Sn$_3$As$_4$ in P-43m, temperature: 900, bands: hse06
functional: Boltzmann transport at a constant relaxation time (r2SCAN's bands fitted to HSE06's, with spin-orbit coupling)
thermopower of the undoped material at 900 K: -220 uV/K

ordered PtSn$_{0.5}$Si$_{0.5}$Se in R3, temperature: 900, bands: hse06
functional: Boltzmann transport at a constant relaxation time (r2SCAN's bands fitted to HSE06's, with spin-orbit coupling)
thermopower of the undoped material at 900 K: 353 uV/K